amorphous oxide with a metal composition of In:Ga:Zn = 1:3:6, O atom (bonded to 1 Ga and 2 Zn; 2.54 Å from the defect) at interstitial H (charge -1; as H on metal; nearest metals Zn at 1.7 Å, In at 1.9 Å, Zn at 2.8 Å, Zn at 2.9 Å and Zn at 3.2 Å)
functional: HSE06 on r2SCAN geometries
remark: such values missed their lab check; a learned potential made the glass; usually not the lowest form at this charge
quadrupole coupling C_Q of ¹⁷O: 4.81 MHz

AlN (wurtzite), Sr content 12.5% and Ge content 12.5% of cation sites, unstressed single-domain crystal, disorder represented by a single Al36Sr6Ge6N48 quasirandom cell
functional: LDA
remark: not checked against measurements
elastic constant C11: 297 GPa
elastic constant C12: 130 GPa
elastic constant C13: 103 GPa
elastic constant C33: 305 GPa
elastic constant C44: 84 GPa

wurtzite OZn, O_i, lowest-energy configuration for each charge state
functional: HSE06
remark: not checked against measurements
lowest principal value of the elastic dipole (positive if it expands the crystal) (charge +1, Fermi level at the valence band top): 11.1 eV
middle principal value of the elastic dipole (positive if it expands the crystal) (charge +1, Fermi level at the valence band top): 12.9 eV
highest principal value of the elastic dipole (positive if it expands the crystal) (charge +1, Fermi level at the valence band top): 15.4 eV

*CH3CC → *CH2CC + *H on the Co/Si-terminated CoSi(100) facet
functional: rev-vdW-DF2
remark: not checked against measurements
reaction energy (each species adsorbed separately): 0.53 eV

CsCl-type AgLi [Pm-3m, no. 221], after r2SCAN structural relaxation
functional: HSE06
mean Fermi velocity: 12.9 ×10⁵ m/s

Ru(0001)-p(2×2)-O (θ = 1/4, hcp sites), intact adsorbed BF3, coverage 0.99 × 10¹⁴ cm⁻²
functional: r2SCAN on r2SCAN+rVV10 geometries
work function with the adsorbate: 6.08 eV

metathesis reaction InCl3 + Al(CH3)3 → In(CH3)Cl2 + Al(CH3)2Cl in the gas phase
functional: ωB97X-D3(BJ)
In-C distance (new bond in the first product): 2.11 Å
In-C Mayer bond order (new bond in the first product): 1.08
Hirshfeld charge on the In in the first product: 0.64 e
Al-Cl distance (new bond in the second product): 2.11 Å
Al-Cl Mayer bond order (new bond in the second product): 1.14
Hirshfeld charge on the Al in the second product: 0.58 e

low-k organosilicate glass (SiCOH) with a 1:3 CH3:Si ratio (Si30C10O55H30 supercell), reaction Si-O + NH3 → Si-NH2 + H-O of one molecule with one Si-O bond, site selected as typical, Si–O distance 1.61 Å, first shell of 4 O for the attacked Si and 2 Si for the leaving O, Si–O–Si = 132°
functional: r2SCAN+rVV10
remark: this method missed its lab check on reaction energies; the glass is a bond-switching model
free energy of reaction (each gas at 1 bar, 25 °C): 1.44 eV
free energy of reaction (each gas at 1 bar, 400 °C): 2.06 eV
free energy of reaction (each gas at 1 bar, 900 °C): 2.83 eV